compound & space group & case & functional & remark & result \\
\hline
Na$_{2}$Si$_{2}$O$_{5}$ (amorphous) & - & reaction Na-O + NH3 → Na-NH2 + H-O of one molecule with one Na-O bond, at one 2.24 Å bond picked as typical, with the attacked Na bonded to 5 O, and the leaving O to 1 Si and 3 Na at angles of 86°, 116° and 120° to the bond, in the product & r2SCAN+rVV10 & a learned potential made the glass; other bonds change too; the attacked bond doesn't fully break & QTAIM charge of the attacked Na center 0.87 e; AIM charge on the departing oxygen atom -1.55 e; Bader charge q of the N from the incoming molecule -1.47 e; net Bader charge on the transferring H 0.64 e \\
reactant-side complex (gas-phase protolysis, Mo(NH$_{2}$)Cl$_{4}$ + NH$_{3}$ → Mo(NH$_{2}$)$_{2}$Cl$_{3}$ + HCl) & - & doublet & ωB97M-V//ωB97X-D3(BJ) & not checked against measurements & relative enthalpy ΔH at 298 K (isolated reactants taken as zero) -94.8 kJ/mol \\
Si(100)-(2×1), with one F on each dimer atom & - & one impact of a neutral 25 eV F atom, incident along the normal, aimed at a point 0.1 Å from the highest Si atom, on a line that passes 0.59 Å from F 1.5 Å above the top and 0.10 Å from Si at the top, slab at 0 K, depths below the host's highest atom, negative above it & r2SCAN molecular dynamics & one trajectory, not a mean & potential energy gained by the system at time 24.9 fs -1.39 eV; potential energy gained by the system at time 30.9 fs 1.79 eV; potential energy gained by the system at time 85 fs 10.91 eV; potential energy gained by the system at time 160 fs 16.13 eV; potential energy gained by the system at time 329.3 fs 6.57 eV; potential energy gained by the system at time 445.1 fs 6.17 eV \\
amorphous Si3N4 with 4.3 NH2 and 4.3 NH per nm² & - & band of the rock of NH2 bonded to Si (mixed with the Si-N stretch of NH2 bonded to Si; the lower in wavenumber of 2 such; 3 modes per cell) at the reacting site before the step N-H* + SiMe3(NMe2) → N-SiMe3* + HNMe2, 1.2 nm² cell & r2SCAN+rVV10 & such values missed their lab check in r2SCAN+rVV10; one small patch, and a learned potential made the glass & ω$_{harm}$ (lowest mode of the band) 858 cm-1; harmonic wavenumber of the highest mode in the band 894 cm-1 \\
gaseous W(CO)2(NH3) & - & name: amminedicarbonyltungsten & binary-encounter-Bethe (BEB) theory on G0W0 levels//ωB97X-D3(BJ) & not checked against measurements & total electron-impact ionization cross section at 50 eV 17.5 Å²; total electron-impact ionization cross section at 70 eV 18.2 Å²; total electron-impact ionization cross section at 100 eV 17.7 Å²; total electron-impact ionization cross section at 200 eV 14.1 Å²; total electron-impact ionization cross section at 500 eV 8.34 Å²; total electron-impact ionization cross section at 1000 eV 5.08 Å² \\
V_O+H complex in a-InNbO with In:Nb = 5:1 & - & mean over sites & DD-PBE0 & a learned potential made the glass; not checked against measurements & lowest saddle-point energy relative to the metal-bound H state for a single hop to a hydroxyl, q = +1 1.30 eV; lowest E$_{m}$ for one H jump from metal to metal, charge +1 1.48 eV \\
diamond-cubic germanium & Fd$\bar{3}$m & Cr$_{i}$ defect, at the measured lattice, charge +1, spin 5/2, about Td symmetry, nucleus: Ge with 4 Ge at 2.45 Å, 6.19 Å from the atom with the most spin, mean of 12 alike & PBEsol on HSE06 geometries & the isotropic part lacks core polarization & a$_{iso}$(⁷³Ge) -0.75 MHz; anisotropic ⁷³Ge hyperfine coupling constant b (A∥ = a + 2b) -0.03 MHz \\
N diffusion along the Σ9 (221)[1-10] symmetric tilt grain boundary in fcc Rh & - & - & PBEsol & the same calculation in r2SCAN missed its lab check & ΔE$_{sub}$ of N relative to the most stable N state there 1.25 eV; excess energy of N on an interstitial site over the most favorable N configuration there 0.00 eV \\
aminated monoclinic HfO2(001), with 3.8 bridging NH2 and 3.8 bridging OH per nm² & - & band of the Mo-O stretch of O bonded to Mo (one mode per cell) at the reacting site after the step N-H* + MoO2Cl2 → N-MoO2Cl* + HCl, 1.1 nm² cell & r2SCAN+rVV10 & not checked against measurements; the product may have lower forms & I$_{IR}$ per cell (E ⊥ surface) 77 km/mol \\
monoclinic zirconia & P2$_{1}$/c & Cl$_{O}$-Ca$_{Zr}$, charge -2, spin 1/2, on the O site with 3 Zr at a mean 2.09 Å, about C1 symmetry, nucleus: O with 4 Zr at 2.12 to 2.37 Å, 2.13 Å from the atom with the most spin & PBEsol on HSE06 geometries & - & ¹⁷O isotropic hyperfine coupling constant 2.76 MHz; axial component of the ¹⁷O hyperfine tensor, (A∥ − A$_{iso}$)/2 -5.16 MHz; quadrupolar coupling constant χ of oxygen-17 0.22 MHz; spin density integrated over the atom's Voronoi cell 0.063 electrons \\
zinc-blende ZnS & - & Ti$_{Zn}$ defect, in its lowest form at each charge & r²SCAN & not checked against measurements & relaxation volume for q = +1, E$_{F}$ at the VBM 8.7 Å3; relaxation volume of the defect with charge +1, electron chemical potential at the CBM 18.1 Å3; minimum dE_f/dε over defect orientations for biaxial tensile strain in the (001) plane, q = +1, E$_{F}$ at the VBM -41 meV/%; largest (most positive) strain derivative of the formation energy among defect orientations, (001) biaxial tension, charge state +1, Fermi level at the valence band maximum -20 meV/%; strain derivative of the defect formation energy for uniaxial stress along [110] (tensile strain positive), charge state +1, E$_{F}$ at the VBM, minimum over defect orientations -21 meV/%; max. dE_f/dε over orientations (uniaxial stress ∥ [110], tensile ε > 0, q = +1, E$_{F}$ = E$_{VBM}$) -10 meV/% \\
amorphous In-Ga-Zn oxide (In:Ga:Zn = 1:2:1) & - & O atom (bonded to 2 In and 1 Ga at 1.82 to 2.09 Å), defect-free, quenched sample 8 & r²SCAN & such values missed their lab check; a learned potential made the glass & ¹⁷O QCC (C_Q) 5.19 MHz; quadrupolar asymmetry 0.36 \\
OH-terminated α-cristobalite SiO$_{2}$(101) with 4.9 single Si-OH groups per nm² & - & band of the C-H stretch of CH3 bonded to N (one mode per cell) at the reacting site after the step O-H* + HfCp(NMe2)3 → O-Hf(NMe2)3* + CpH, 1.6 nm² cell & PBEsol & such values missed their lab check in r2SCAN+rVV10; the product may have lower forms & vibrational frequency in the harmonic approximation 3057 cm-1 \\
amorphous InGaZnO_x (In/Ga/Zn molar ratio 4/1/1) & - & O atom (bonded to 2 In and 1 Zn; 2.53 Å from the defect) at an O vacancy holding two H (charge +2; as one H on metal and a hydroxyl; the missing O was bonded to 3 In; nearest metals In at 2.1 Å, In at 2.1 Å, In at 2.2 Å, In at 3.0 Å and In at 3.5 Å) & r²SCAN & not checked against measurements; a learned potential made the glass; the structure isn't a minimum in HSE06; without the cell's charged background, about 0.2 eV higher per unit of positive charge; with the core hole its sign may differ & initial-state O 1s binding energy relative to the average for oxygen in the defect-free film 0.49 eV; defect-induced initial-state shift in the O 1s binding energy of the same atom 0.50 eV \\
the aqueous cleavage of the Si-N bond of Si(OH)2F-NHSiH3 (a cluster model of silicon nitride) by HF with H3PO4 & - & 3 further explicit waters, etchant at 1 mol/L, its parts already together, associative path & LC-ωPBE-D3(BJ)/SMD//B3LYP-D4 & this method missed its lab check & ΔG(INT3, adduct) vs. separated reactants at 25 °C -17.6 kJ/mol; TS4 Gibbs energy ΔG referenced to the separate reactants at 25 °C (Si–N bond rupture) 2.6 kJ/mol; relative Gibbs energy of the post-reaction complex (25 °C, separated reactants as zero) -48.7 kJ/mol \\
amorphous C$_{96}$H$_{54}$ (a-C:H, [H] = 36 at.%) & - & reaction C-C + HBr → C-Br + H-C of one molecule with one C-C bond, at one 1.58 Å bond picked for a low transition state, with the attacked C bonded to 1 H and 2 C, and the leaving C to 4 C at angles of 91°, 113° and 133° to the bond & rev-vdW-DF2 on r2SCAN+rVV10 geometries & barely checked against measurements; the glass is a bond-switching model; probably about 0.2 eV too low, to judge by coupled cluster on molecules; the highest of 2 saddles & TS energy (relative to the isolated molecule and bare glass) 0.24 eV; barrier to reaction from the molecule's energetically most favourable state beside the bond 0.74 eV \\